First-principles data

Task: estimate the TASK result for oxygen vacancy near the a-HfO2/a-In2O3 interface (0.6 Å into the amorphous In2O3 from interface 1, at a site bonded to 1 Hf + 2 In) (remark: one site in one model; a metastable level in HSE06; the glass itself may hold the carrier; the same calculation in HSE06 missed its lab check).
Answer: (+1/0) charge transition level above the a-In2O3 VBM 1.25 eV